| formula | case | theory | remark | result |
|---|---|---|---|---|
| HfO₂/SiO₂ bilayer on (110) silicon | O vacancy (charge 0; 3.5 Å into the amorphous HfO2 from the SiO2/HfO2 interface nearest the channel's upper face; nearest its centre are Hf at 2.0 Å, Hf at 2.1 Å and O at 2.1 Å) in a stack | PBEsol on HSE06 geometries | atoms' shifts narrowly missed their lab check; one small model of the interface | initial-state O 1s binding-energy shift caused by the defect (mean over 2 atoms 3.4 Å from the defect's centre) -0.10 eV; initial-state O 1s binding-energy shift caused by the defect (one atom 3.6 Å from the defect's centre) 0.48 eV; initial-state O 1s binding-energy shift caused by the defect (one atom 3.8 Å from the defect's centre) -0.20 eV |
| a-HfO₂/a-SiO₂ stack | interstitial H (charge +1; 5.8 Å into the amorphous HfO2 from the interface; nearest its centre are H at 0.0 Å, O at 1.0 Å and O at 1.7 Å) in a stack | PBEsol on HSE06 geometries | atoms' shifts narrowly missed their lab check; one small model of the interface | initial-state O 1s binding-energy shift caused by the defect (one atom 1.0 Å from the defect's centre) 0.59 eV; initial-state O 1s binding-energy shift caused by the defect (one atom 1.7 Å from the defect's centre) 0.29 eV; initial-state O 1s binding-energy shift caused by the defect (one atom 2.5 Å from the defect's centre) 0.21 eV; initial-state Hf 4f binding-energy shift caused by the defect (one atom 2.6 Å from the defect's centre) 0.18 eV; initial-state Hf 4f binding-energy shift caused by the defect (one atom 2.7 Å from the defect's centre) 0.14 eV; initial-state O 1s binding-energy shift caused by the defect (one atom 2.9 Å from the defect's centre) -0.07 eV |
| a-Al₂O₃/a-InGaZn₄O₇ stack | Mg on Zn's site with added H (charge +1; 2.2 Å into the amorphous InGaZn4O7 from the interface; nearest its centre are O at 1.7 Å, Zn at 2.2 Å and Mg at 2.2 Å) in a stack | PBEsol on HSE06 geometries | atoms' shifts narrowly missed their lab check; one small model of the interface | initial-state O 1s binding-energy shift caused by the defect (one atom 2.9 Å from the defect's centre) 0.35 eV; initial-state Zn 2p binding-energy shift caused by the defect (one atom 3.3 Å from the defect's centre) 0.24 eV; initial-state Zn 2p binding-energy shift caused by the defect (one atom 3.4 Å from the defect's centre) 0.67 eV; initial-state O 1s binding-energy shift caused by the defect (one atom 3.9 Å from the defect's centre) -0.06 eV; initial-state O 1s binding-energy shift caused by the defect (one atom 4.0 Å from the defect's centre) -0.01 eV; initial-state O 1s binding-energy shift caused by the defect (one atom 4.2 Å from the defect's centre) 0.05 eV |
| amorphous HfO2 on amorphous InGa3Zn2O8 | O vacancy with added N (charge +4; spin moment 1 μB; at the interface; nearest its centre are N at 0.0 Å, O at 1.3 Å and O at 1.4 Å) in a stack | PBEsol on HSE06 geometries | atoms' shifts narrowly missed their lab check; one small model of the interface; includes a wider rearrangement of the stack; atoms move off their sites | initial-state O 1s binding-energy shift caused by the defect (one atom 3.0 Å from the defect's centre, the higher in value of 2 sorts there) 0.33 eV; initial-state Hf 4f binding-energy shift caused by the defect (one atom 3.4 Å from the defect's centre) -0.04 eV; initial-state O 1s binding-energy shift caused by the defect (one atom 3.6 Å from the defect's centre) 0.49 eV; initial-state Ga 2p binding-energy shift caused by the defect (one atom 3.7 Å from the defect's centre) 0.59 eV |